monoclinic KRbIn2As2O (space group Cm), [010], [100] shear strain component = +1.5% / r2SCANh / calculated band gap 1.70 eV
trigonal NaHf2N3 (space group P-3m1) / DFT-r2SCAN / calculated band gap 2.33 eV
tetragonal ordered Na0.5Li1.5Te (space group P-4m2) / DD-r2SCANH / calculated band gap 4.04 eV
orthorhombic CaAg2GeS4 (space group I222) / DFT-r2SCAN / calculated band gap 0.67 eV
trigonal VCr2S6 (space group P-31m) / r2SCAN+SOC / calculated band gap 0.00 eV
rhombohedral MgYPdAg (space group R3m), constrained to the MgLaPdAg lattice / TM / calculated band gap 0.00 eV
cubic Ti2NbCu (space group Fm-3m) / DFT-HSE06 / calculated band gap 0.00 eV
Au4Sn2Se3STe2 (space group P1), on the lattice of Ag4Sn2Se3STe2 / DFT-PBEsol / calculated band gap 0.60 eV